Simulation summary

SCAN run on vanadium tungsten carbide (VWC2) (space group P4/mmm, no. 123) finished: calculated electronic band gap = 0.0 eV
HSE06 hybrid DFT run on Ca10N4Se3S (space group P1, no. 1) finished: V/N = 22 Å^3/atom
GGA-PBEsol run on Cs2RbNbOF5 (space group I4mm, no. 107), indium incorporated on the niobium sublattice, 1/4 substitution (remark: doubtful: a missing or small moment may come from starting with too little spin, or none) finished: mean density of states in a window of roughly ±0.4 eV centred on E_F = 0.215 states/eV per atom
GGA-PBEsol run on TiRuRhZn intermetallic (space group F-43m, no. 216), (110) slab, slab thickness = 6.4 Å finished: γ_surf = 2.3 J m-2
HSE06 hybrid DFT run on PtCuAl6 intermetallic (space group Pmmm, no. 47) finished: incompressibility = 108 GPa
GGA-PBEsol run on HfMn4Al intermetallic (space group F-43m, no. 216), zinc incorporated on the manganese sublattice, 1/16 substitution (remark: doubtful: two programs disagree under PBEsol) finished: total magnetic moment per cell = 2.443 μ_B
DFT-LDA run on InAu2Sb (space group P-6m2), (11-20) surface, 8.6 Å film (remark: doubtful: it includes the strain energy of another functional's geometry) finished: γ_surf = 0.8 J m-2
HSE06 hybrid DFT run on molybdenum chromium carbide (MoCrC) (space group P3m1, no. 156), (11-20) slab, slab thickness = 7.3 Å finished: work function Φ = 4.0 eV
WC run on La2Ag2SiSn (space group P3m1, no. 156), (11-20) slab, slab thickness = 9.3 Å (remark: doubtful) finished: mean density of states in a window of roughly ±0.2 eV centred on E_F = 0.396 states/eV per atom
HSE06 hybrid DFT run on Mg2SiO4 (space group Fd-3m) finished: calculated largest gap near E_F = 6.994 eV, calculated energy gap between occupied and unoccupied states = 6.994 eV; vs experiment: Mg2SiO4 (forsterite, Pnma): band gap = 8.7 eV (300 K, normal-incidence specular reflectance)
vdW-DF-cx run on Zr2CoGe (space group P21/m), (001) surface, 20.6 Å film (remark: doubtful: it includes the strain energy of another functional's geometry) finished: γ_surf = 2.1 J m-2
r2SCAN+D3(BJ)-ATM run on A15 Nb3Pt, yttrium incorporated on the niobium sublattice, 1/24 substitution finished: substitution energy E_sub = 0.7 eV
PET-OMat-S (machine-learned potential) run on ruthenium cobalt sulfide (RuCo8S8) (space group I4/mmm, no. 139), tellurium incorporated on the sulfur sublattice (4-fold site), 1/16 substitution finished: substitution energy E_sub = 1.4 eV
GGA-PBEsol run on Ga2Al2N3P (space group R3m, no. 160), germanium incorporated on the aluminum sublattice (3-fold site), 1/8 substitution finished: substitution energy E_sub = 3.3 eV
HSE06 hybrid DFT run on Sr5Bi3 intermetallic (space group P63/mcm, no. 193), yttrium incorporated on the strontium sublattice (3-fold site), 1/20 substitution finished: substitution energy E_sub = 0.6 eV
HSE06 hybrid DFT run on zirconium titanium oxide (Zr2TiO6) (space group P42/mnm, no. 136), (101) slab, slab thickness = 8.5 Å finished: VBM depth below vacuum = 8.8 eV